Computed values

Task: estimate the LDA result for polar orthorhombic (Pca21) ZrO2 with La on 12.5% of the cation sites and Mo on 6.25% of the cation sites (stress-free, one quasi-random Zr26La4Mo2O64 cell, uniform polarization reversal through the tetragonal structure) (remark: not checked against measurements; the tetragonal structure is distorted).
Answer: energy difference between the reversed and initial states at fixed dopant positions -4.6 meV per formula unit and switched charge density along c divided by two (Ps) 42.2 μC/cm²

Task: estimate the LDA result for polar orthorhombic (Pca21) HfO2 with Al on 12.5% of the cation sites and W on 6.25% of the cation sites (stress-free, one quasi-random Hf26Al4W2O64 cell, uniform polarization reversal through the tetragonal structure) (remark: not checked against measurements; the tetragonal structure is distorted).
Answer: energy difference between the reversed and initial states at fixed dopant positions -15.1 meV per formula unit and switched charge density along c divided by two (Ps) 48.5 μC/cm²

Task: estimate the r²SCAN+rVV10 result for Mg-doped polar orthorhombic Hf0.75Zr0.25O2 (Pca2₁) with Mg on 3.12% of cation sites and charge-compensating vacancies on 1.56% of O sites (stress-free, one quasi-random Hf23Zr8MgO63 cell, uniform polarization reversal with the polar and spacer layers swapping roles) (remark: not checked against measurements).
Answer: energy difference between the reversed and initial states at fixed dopant positions 19.1 meV per formula unit and switched charge density along c divided by two (Ps) 50.7 μC/cm²

Q: What does r²SCAN+rVV10 give for polar orthorhombic (Pca21) HfO2 with Be on 3.12% of the cation sites and compensating vacancies on 1.56% of the O sites ((001) film at +2% biaxial strain, one quasi-random Hf31BeO63 cell, uniform polarization reversal with the polar and spacer layers swapping roles) (remark: not checked against measurements)?
A: The energy difference between the reversed and initial states at fixed dopant positions is 8.1 meV per formula unit and the switched charge density along c divided by two (Ps) is 40.4 μC/cm².

Q: What does r²SCAN+rVV10 give for polar orthorhombic (Pca21) HfO2 with Ca on 3.12% of the cation sites and Nb on 6.25% of the cation sites (stress-free, one quasi-random Hf29Nb2CaO64 cell, uniform polarization reversal with the polar and spacer layers swapping roles) (remark: not checked against measurements)?
A: The energy difference between the reversed and initial states at fixed dopant positions is -0.6 meV per formula unit and the switched charge density along c divided by two (Ps) is 54.5 μC/cm².

Q: What does LDA give for polar orthorhombic (Pca21) HfO2 with Y on 12.5% of the cation sites and Mo on 6.25% of the cation sites (stress-free, one quasi-random Hf26Y4Mo2O64 cell, uniform polarization reversal through the tetragonal structure) (remark: not checked against measurements)?
A: The energy difference between the reversed and initial states at fixed dopant positions is 0.6 meV per formula unit and the switched charge density along c divided by two (Ps) is 52.6 μC/cm².

Task: estimate the r2SCAN result for polar orthorhombic (Pca21) ZrO2 with Sc on 3.12% of the cation sites and V on 3.12% of the cation sites (stress-free, one quasi-random Zr30ScVO64 cell, uniform polarization reversal through the tetragonal structure) (remark: not checked against measurements).
Answer: energy difference between the reversed and initial states at fixed dopant positions -1.0 meV per formula unit and switched charge density along c divided by two (Ps) 46.3 μC/cm²